DFT results

At the r2SCAN+rVV10//rev-vdW-DF2 level, adsorbed PH on silicon-terminated MoSi2(10-11) (hexagonal polymorph) (remark: the same calculation in rev-vdW-DF2 missed its lab check) shows an energy of formation from PH3(g) and H2(g) of -1.05 eV.
At the rev-vdW-DF2 level, surface-bound Ta(CH2)(CH3) on aluminum-terminated Al3Ta(110) shows a nearest-neighbor distance from adsorbate Ta to surface Ta of 2.63 angstrom, a shortest adsorbate-to-substrate Ta–Al bond distance of 2.72 angstrom, a shortest adsorbate-to-substrate C–Al bond distance of 2.15 angstrom, a maximum Ta-C bond length within the adsorbate of 2.27 angstrom and a maximum C-H bond length within the adsorbate of 1.11 angstrom.
According to optB88-vdW//r2SCAN+rVV10, the reaction [C4H9S]* + HfCl4 → Cl* + [C4H9S]HfCl3 at a full inhibitor layer of butanethiol (bound by BuSH → C4H9S* + ½ H2; 5.7 per nm²) on bare Ru(0001) (1.57 nm² cell) (remark: not checked against measurements; from a constrained structure, not a true saddle; the top may be a constrained point on the way into the layer) has a ΔE_TS (vs. separated reactants) of 1.90 eV.
At the ωB97M-V//r2SCAN+rVV10 level, HF on the 2×1 Ge(100) surface, each dimer half SH- and half H-terminated, with the SH ends all on one side of the row (coverage 0.78 per nm², intact) (remark: not checked against measurements) shows an adsorbate binding energy E_b (more negative = stronger binding) of -0.49 eV.